{"compound": "the reaction SiH3N(CH3)2* → N(CH3)2* + SiH3* on Si-terminated C54-TiSi2(111) precovered with 8.8 Si per nm²", "system": "1.36 nm² cell", "method": "harmonic transition-state theory on RPBE//rev-vdW-DF2", "remark": "the reactant is unbound in this method, so this means little", "log10 of the rate constant of the forward reaction in s⁻¹ at 200 °C": 5.5, "log10 of the rate constant of the forward reaction in s⁻¹ at 300 °C": 6.6, "log10 of the rate constant of the forward reaction in s⁻¹ at 400 °C": 7.4}
{"compound": "β-phase Ga2O3 (C2/m) at a doping level of 3.2×10²¹ cm⁻³ (Mn substituting for 8.33% of the Ga atoms)", "system": "uncharged dopants in a regular array, each next to 6 oxygen atoms, r2SCAN lattice as before doping, mirror-only site symmetry, SOC ignored", "method": "r2SCAN", "remark": "not checked against measurements; another form is close in energy, and other methods may prefer it; other states lie between the host-like edges", "calculated shift in bandgap energy from the undoped to the doped crystal (host-like band edges) [eV]": 0.202}